- rhombohedral Ba$_{2}$O$_{8}$SrV$_{2}$ in R$\bar{3}$m: GGA-PBEsol (remark: doubtful: the cell and its end members may not have kept one structure) ΔE$_{mix}$ vs. R$\bar{3}$m Ba$_{3}$V$_{2}$O$_{8}$ and R$\bar{3}$m Sr$_{3}$V$_{2}$O$_{8}$ 15.18 meV per atom